Q: What does DFT-PBEsol give for LaNi4Al [Cmmm]?
A: The formation enthalpy is -0.46 eV/atom.
When LaNi4Al (P6/mmm) is measured, the formation enthalpy is -246.8 kJ/mol (298 K).

Task: estimate the DFT-r2SCAN result for BaCa2Cu2Al2 [R-3m, no. 166].
Answer: formation enthalpy -0.14 eV/atom

Task: estimate the DFT (LDA) result for C6H4ClN3 [P-1] (remark: doubtful: it includes the strain energy of another functional's geometry).
Answer: formation enthalpy -0.10 eV/atom

Task: estimate the DFT-r2SCAN result for TaVW6 [Cmmm].
Answer: formation enthalpy -0.08 eV/atom

Task: estimate the OFR2 result for Fe2Pd3Au [P4/mmm] (spins ferromagnetic) (remark: doubtful: it includes the strain energy of another functional's geometry).
Answer: formation enthalpy -0.07 eV/atom

Q: What does DFT-HSE06 give for ordered Mg0.25Zn0.75Te [P-43m, no. 215]?
A: The formation enthalpy is -0.71 eV/atom.

Task: estimate the DFT-r2SCAN result for CaYLi2Ga2 [P-3m1, no. 164].
Answer: formation enthalpy -0.39 eV/atom

Task: estimate the rev-vdW-DF2 result for Sc2Rh4TlAl [P4/mmm, no. 123].
Answer: formation enthalpy -0.84 eV/atom

Q: What does DFT-r2SCAN give for MgPd4O8 [R-3m]?
A: The formation enthalpy is -0.74 eV/atom.

Q: What does OFR2 give for Ba2Al3FeO8 [P3, no. 143]?
A: The formation enthalpy is -2.77 eV/atom.

Task: estimate the DFT-HSE06 result for Ag3TlHfS4 [P-43m, no. 215].
Answer: formation enthalpy -0.73 eV/atom

Task: estimate the DFT-r2SCAN result for TaVN [P4/nmm].
Answer: formation enthalpy -1.01 eV/atom

Task: estimate the TPSS result for ScNbCN [P-6m2, no. 187] (remark: doubtful: it includes the strain energy of another functional's geometry).
Answer: formation enthalpy -1.18 eV/atom

Task: estimate the PBEsol+D3 result for MgAg2GeTe4 [P1, no. 1] (remark: doubtful: it includes the strain energy of another functional's geometry).
Answer: formation enthalpy -0.16 eV/atom

Task: estimate the DFT-PBEsol result for Nb2Fe3Sn2 [R3m, no. 160].
Answer: formation enthalpy -0.21 eV/atom

Task: estimate the optB86b-vdW result for La2NiSb [Pnma, no. 62] (remark: doubtful: it includes the strain energy of another functional's geometry).
Answer: formation enthalpy -0.83 eV/atom